First-principles data

r2SCAN molecular dynamics predicts that the recoil ejection of Cl from the surface of surface obtained by adding 4.8 Cl atoms per nm² to bare Al(111) (T = 0 K, cell area A = 0.83 nm², E_recoil = 6.594 eV, outward and ⊥ surface, outermost Cl bound to 1 surface Al, single trajectory) has a chlorine height increase Δh at 9.07 fs of 0.52 Å, a chlorine height increase Δh at 19.7 fs of 1.06 Å, a chlorine height increase Δh at 32.45 fs of 1.59 Å, a chlorine height increase Δh at 45.23 fs of 2.03 Å, a chlorine height increase Δh at 63.21 fs of 2.56 Å and a chlorine height increase Δh at 80.18 fs of 3.01 Å.

r2SCAN+rVV10 gives the reaction Zn-O + H2O → Zn-OH + H-O of one molecule with one Zn-O bond in amorphous InGaZnO4 (at one 1.97 Å bond picked for a low transition state, with the attacked Zn bonded to 4 O, and the leaving O to 2 Zn and 2 In at angles of 84°, 113° and 166° to the bond, in the product) (remark: a learned potential made the glass; other bonds change too; the attacked bond doesn't fully break) a Bader charge on the attacked Zn atom of 1.32 e, a partial charge (Bader) on the leaving O of -1.32 e, a q_Bader(O of the molecule) of -1.29 e and a QTAIM charge of the transferred H atom of 0.63 e.

PBEsol gives the Σ61 (650)[001] symmetric tilt grain boundary in fcc Ir (remark: not checked against measurements; the work of separation may be too high; may not be converged) a work of separation (W_sep) of 5.41 J/m^2.

LAK on r2SCAN geometries gives an O atom (of a hydroxyl; neighbours Zn at 2.14 Å (which has 4 O), In at 2.20 Å (6 O), In at 2.40 Å (6 O); H at 1.002 Å; 1.0 Å from the defect) at interstitial H (charge -1; as a hydroxyl; nearest metals In at 2.2 Å, Zn at 2.4 Å, Zn at 2.5 Å, In at 2.5 Å and In at 2.9 Å) in amorphous mixed oxide of indium, gallium and zinc in the atomic proportions 5:1:6 (remark: such values missed their lab check; a learned potential made the glass; metals trap two of the electrons, and in HSE06 such forms are almost never as stable as charge +1; includes a lasting rearrangement of the glass) an oxygen-17 quadrupolar coupling C_Q of -4.49 MHz and a quadrupole asymmetry parameter η of 0.36.

PBEsol (partly with r2SCAN force constants) + T-matrix and Boltzmann transport gives a C_Al center in 2H-aluminum nitride (defect charge -1, with off-site relaxation of C, no phonon scattering by electrons or holes, mean over crystal directions) (remark: the same calculation in r2SCAN missed its lab check on dopants that give free carriers; the defect's scattering is probably a little low) a phonon thermal conductivity at 300 K and a defect density of 1 × 10¹⁷ cm⁻³ of 312 W/(m·K), a phonon thermal conductivity at 300 K and a defect density of 1 × 10¹⁸ cm⁻³ of 308 W/(m·K), a 300 K lattice thermal conductivity at a defect density of 1E19 cm-3 of 274 W/(m·K), a 300 K lattice thermal conductivity at a defect density of 1E20 cm-3 of 162 W/(m·K) and a phonon thermal conductivity at 300 K and a defect density of 1 × 10²¹ cm⁻³ of 61.2 W/(m·K).

one-shot HSE06 on r2SCAN+rVV10 orbitals and geometries predicts that a vacuum-separated Hf0.5Zr0.5O2 (110) slab containing 6 cation planes and constructed from the non-centrosymmetric orthorhombic structure (space group Pca2_1) (polar c axis, layer-by-layer Hf/Zr ordering, no adsorbates) (remark: not checked against measurements; the k-mesh can miss a band edge) has a depth of the bulk conduction band minimum below the mean vacuum level of the two faces of 1.09 eV.

LAK on r2SCAN geometries predicts that an O atom (bonded to 3 In and 2 Zn; to 2 In and 2 Zn without the defect; 3.73 Å from the defect) at an O vacancy (charge 0; the missing O was bonded to 4 In; nearest metals In at 1.9 Å, In at 2.1 Å, In at 2.2 Å, In at 2.4 Å and Zn at 3.5 Å) in a-InZnO (In:Zn = 1:1) (remark: such values missed their lab check; a learned potential made the glass; it may ionize in a larger cell) has an oxygen-17 quadrupolar coupling C_Q of -2.11 MHz.

HISS predicts that a Be_In center in bixbyite indium sesquioxide [Ia-3] (In site in a shell of 6 O, mean radius 2.19 Å, charge states +1 and 0 with net moments of 2 μB and 1 μB respectively) (remark: the same atoms are lower as another defect) has an offset ΔQ of the potential energy curve minima for charge states +1 and 0 of 3.25 amu^½ Å and a maximum atomic displacement between charge states +1 and 0 of 0.17 Å.

PBE0-D3(BJ) on r2SCAN+rVV10 geometries gives one triplet O2 molecule in a-C:H with a hydrogen content of 36 at.% (simulation cell C96H54) (remark: not checked against measurements; the glass is a bond-switching model; the search can miss sites where the gas takes an electron or reacts; in some cells a lower path may be missing, or another electronic state may be lower, or the top is approximate, as no saddle converged) an energy barrier for permeation from the gas phase to the highest saddle point on the most favourable path through the glass, median across 5 simulation cells of 1.54 eV and an energy barrier for diffusion along the easiest path through the glass (highest point minus lowest-energy site, median of 5 supercells) of 1.35 eV.

harmonic transition-state theory on r2SCAN+rVV10//rev-vdW-DF2 gives the reaction NH3* + F* → NH2* + HF* on Si-terminated PtSi(011) (axes b < a < c) (remark: the same calculation in rev-vdW-DF2 missed its lab check on barriers; the saddle is mainly another motion than the bond's breaking) a log10 of the forward rate constant in site⁻¹ s⁻¹ at 200 °C and unit coverages of -4.4, a log10 of the forward rate constant in site⁻¹ s⁻¹ at 300 °C and unit coverages of -1.4, a log10 of the forward rate constant in site⁻¹ s⁻¹ at 400 °C and unit coverages of 0.7 and a log10 of the site-normalized backward rate constant in s⁻¹ at unit coverages, 300 °C of 11.8.

r2SCAN gives the Ge_In–V_In pair in zinc-blende indium(III) phosphide (in the most stable geometry along its diffusion pathway) (remark: this method missed its lab check) a lowest diagonal component of the elastic dipole tensor in its principal axes, for charge state -2 and a Fermi level at the valence band edge (positive if it swells the crystal) of -14.9 eV, an intermediate principal value of the elastic dipole tensor (positive = expansive) for charge state -2, Fermi level at the VBM of -14.4 eV and a P_max(q = -2, EF = E_VBM), largest eigenvalue of the elastic dipole tensor (positive = expansion) of -12.4 eV.

harmonic transition-state theory on RPBE//rev-vdW-DF2 gives the elementary step cyclo[CCCH2CH2CHCHCHCH2]* → cyclo[CCCH2CH2CCHCHCH2]* + H* on the Rh(211) surface a log₁₀ of the forward rate constant kf (s⁻¹) at 200 °C of 2.1, a log₁₀ of the forward rate constant kf (s⁻¹) at 300 °C of 4.0, a log₁₀ of the forward rate constant kf (s⁻¹) at 400 °C of 5.4 and a log10 of the site-normalized backward rate constant in s⁻¹ at unit coverages, 300 °C of 8.0.

r2SCAN gives an O atom (bonded to 3 Ga and 1 Zn; to 2 Ga and 1 Zn without the defect; 3.02 Å from the defect) at an O vacancy holding one H (charge -1; as H on metal; the missing O was bonded to 3 Ga; nearest metals Ga at 1.4 Å, Ga at 1.6 Å, Ga at 2.2 Å, Ga at 3.4 Å and Zn at 3.4 Å) in a-GaZnO (Ga:Zn = 2:1) (remark: such values missed their lab check; a learned potential made the glass; metals trap two of the electrons, and in HSE06 such forms are almost never as stable as charge +1; the sign means little, as η is near 1) an oxygen-17 quadrupolar coupling C_Q of -3.14 MHz and a quadrupole asymmetry parameter η of 0.95.

PBEsol predicts that a single bismuth adatom on the hydrogen-terminated (111) surface of silicon (one hydrogen atom per top-layer atom) (without surface reaction) (remark: the same calculation in r2SCAN+rVV10 missed its lab check; rests on an intact structure that is metastable against reacting with the surface) has an energy required to remove the adatom from the surface to vacuum as a free atom of 0.15 eV.

transition-state theory on r2SCAN+rVV10 predicts that a single Ta adatom on Mo(110) (remark: this method missed its lab check on barriers) has a Γ_hop per path in the easiest direction at 25 °C of 1000 s⁻¹, a Γ_hop per path in the easiest direction at 100 °C of 70000 s⁻¹, a Γ_hop per path in the easiest direction at 250 °C of 8.6e+06 s⁻¹ and a Γ_hop per path in the easiest direction at 400 °C of 1.2e+08 s⁻¹.

DD-PBE0 on HSE06 geometries predicts that a Ge_Si center in beta-silicon nitride [P63/m] (charge -1, spin 1/2, about Cs symmetry, nucleus: N with 2 Si at 1.70 Å and 1 Ge at 1.88 Å, 1.88 Å from the atom with the most spin) (remark: this charge is never the stable one) has a ¹⁴N Fermi contact hyperfine constant of 20.4 MHz, a ¹⁴N anisotropic hyperfine constant b (A∥ = a + 2b) of 1.37 MHz, an e²Qq/h (¹⁴N) of -2.51 MHz and an integrated spin magnetization in the atom's Voronoi volume of 0.033 electrons.